Simulation summary

PET-MAD-S 1.6 (machine-learned potential) predicts that wurtzite-stannite Cu₂ZnSiS₄ (+1.5% [001] uniaxial strain) has an energy relative to the unstrained cell of 1.782 meV/atom and a uniaxial stress, positive in tension of 2.106 GPa.
hybrid DFT (HSE06) gives Cd3ZnSTe3 (space group R3m) (+3% biaxial strain in the (11-20) plane) a calculated band gap of 0.86 eV.